a (10-10)-oriented Sc2InN3 surface (No. 164) (5.6 Å film) was studied in r2SCAN, where its surface energy equals 3.0 J m⁻².
a (10-10)-oriented ReRu surface (No. 166) (4.7 Å film) was studied in vdW-DF-C09 (remark: doubtful: it includes the strain energy of another functional's geometry), where its surface energy equals 3.7 J m⁻².
a (11-20)-oriented CaEu surface (No. 187) (5.8 Å film) was studied in PBE, where its surface energy equals 0.5 J m⁻².
The (010) surface of MgCdZnO3 (Cm) (5.0 Å film) was studied in MACE-MPA-0 (machine-learned potential), where its surface energy equals 1.0 J m⁻².
Within PBEsol, the (11-20) surface of Cd4As2S (P3m1) (6.7 Å film) is found to have a surface energy of 0.3 J m⁻².
In the lab, TaC (phase not stated) shows a mean surface energy of 1.29 J/m² (1373 K). Within PBE, a (110)-oriented rock salt tantalum carbide surface (No. 225) (11.1 Å film) is found to have a surface energy of 3.2 J m⁻².
a (11-20)-oriented MgZnSSe surface (No. 156) (8.0 Å film) was studied in PBEsol, where its surface energy equals 0.4 J m⁻².
a (110)-oriented FeNiB surface (No. 69) (5.3 Å film) was studied in MACE-MPA-0 (machine-learned potential), where its surface energy equals 2.6 J m⁻².
Within SevenNet-0 (machine-learned potential), the (001) surface of beta-Li2SO4 (P21/c) (7.9 Å film) is found to have a surface energy of 0.3 J m⁻².
a (010)-oriented TaVF surface (No. 8) (7.6 Å film) was studied in LDA, where its surface energy equals 1.9 J m⁻².
In the lab, Co (β (HCP), P63/mmc) shows a mean surface energy of 2.1 J/m². Within EAM (force field), the (0001) surface of hcp Co (P63/mmc) (17.8 Å film) is found to have a surface energy of 2.3 J m⁻².
a (110)-oriented ZrPtGe surface (No. 216) (6.5 Å film) was studied in PBE (remark: doubtful: it includes the strain energy of another functional's geometry), where its surface energy equals 1.9 J m⁻².